- monoclinic Cs2CdPH (P21/m): DFT-r2SCAN computed lowest direct bandgap 1.913 eV
- trigonal Pb2MnZnO2SeS (P3m1): Hartree-Fock largest single-site spin moment (m_max) 4.708 μ_B
- monoclinic SrCaTeO5 (Cm): PBE0 computed VBM–CBM gap 4.36 eV
- Heusler Ni2CuSn: WC DOS near EF (about ±0.2 eV) 0.543 states/eV per atom, average Fermi velocity 6.192 10⁵ m/s
- hexagonal Mo4AuGeC2 (P-6m2), ε_[11-20] = -1.6%, uniaxial: DFT-HSE06 computed VBM–CBM gap 0.00 eV
- trigonal SnPt2SSe5 (P3m1): vdW-DF-cx (remark: doubtful: it includes the strain energy of another functional's geometry) enthalpy of formation -0.37 eV per atom
- rhombohedral ThBi (R-3m): HSEsol+SOC DOS near EF (about ±0.4 eV) 0.890 states/eV per atom
- K3TaSeTe3 (Cmc21), Cm order with 39% unlike pairs: DFT-HSE06 computed VBM–CBM gap 2.16 eV